{"formula": "amorphous multicomponent oxide with In, Ga and Zn cations in a mole ratio of 2:2:1", "case": "In atom (neighbours O at 2.11, 2.15, 2.16, 2.18 and 2.18 Å; nearest metal Ga at 3.06 Å), undefected host, quenched structure no. 2", "xc": "r²SCAN", "remark": "not checked against measurements; a learned potential made the glass", "In 1s XPS binding energy shift (initial-state approximation) referenced to the mean of all In sites in the defect-free film [eV]": 0.39}
{"formula": "InGaZnO4 (amorphous, low density, 5.53 g/cm³)", "case": "In atom (bonded to 5 O and 1 H; to 5 O without the defect; 1.94 Å from the defect) at interstitial H (charge -1; as H on metal; nearest metals Zn at 1.8 Å, In at 1.9 Å, Zn at 2.5 Å, Ga at 2.8 Å and In at 3.1 Å)", "xc": "r²SCAN", "remark": "not checked against measurements; a learned potential made the glass; usually not the lowest form at this charge; without the cell's charged background, about 0.2 eV higher per unit of positive charge; with the core hole its sign may differ", "In 1s XPS binding energy shift (initial-state approximation) referenced to the mean of all In sites in the defect-free film [eV]": -0.02, "initial-state In 1s core-level shift (CLS) from the same atom's binding energy in the pristine structure [eV]": -0.29}